DFT results

The (171) face of PdAl12 in Cmmm was studied in r2SCAN, where its work function Φ equals 4.24 eV.
The (110) face of Pd2B in Pnnm was studied in PBE, where its work function Φ equals 4.37 eV.
The (211) face of ThPt in Pm-3m was studied in PBE, where its work function Φ equals 3.01 eV.
The (112) surface of Th2Ge2As in I4/mmm was studied in r2SCAN+rVV10, where its work function Φ equals 3.70 eV.